Compound & System & Method & Remark & Result \\
\hline
wurtzite GaN with Ca on 8.33% of the cation sites and Sn on 8.33% of the cation sites & stress-free, one quasi-random Ga40Ca4Sn4N48 cell & GGA-PBEsol & the same calculation in r2SCAN+rVV10 missed its lab check & ε∞ (E ⊥ c) 6.28; high-frequency relative permittivity ε∞ along c 6.48 \\
[Zr(OH)₂(H₂O)₆]²⁺ + C₂H₈O₇P₂ = [Zr(C₂H₆O₇P₂)(H₂O)₆]²⁺ + 2 H₂O (aqueous) & ligand, in any protonation state: 1-hydroxyethane-1,1-diphosphonate & r2SCAN-D4/SMD//B3LYP-D4 with no outer waters & not checked against measurements, and ωB97M-V/SMD's mean absolute error on binding constants is 8.1 log units & log10 equilibrium constant (25 °C) 14.6 \\